formula & symmetry & system & theory & remark & Arrhenius activation energy at 300 °C of the net-transport (not tracer) diffusivity of La [eV] & log10 of the net-transport (not tracer) diffusivity of La in cm²/s at 100 °C & log10 of the net-transport (not tracer) diffusivity of La in cm²/s at 300 °C & log10 of the net-transport (not tracer) diffusivity of La in cm²/s at 400 °C & prefactor of the net-transport (not tracer) diffusivity of La [cm²/s] & activation volume of the net-transport (not tracer) diffusivity of La [atomic volumes] \\
\hline
LaAl₂ & Fd-3m & exactly stoichiometric & r²SCAN + transition-state theory with r²SCAN vibrations & this method missed its lab check on diffusion in compounds; a lower path may exist & 2.02 & -30.1 & -20.6 & -17.9 & 0.002 & 1.08 \\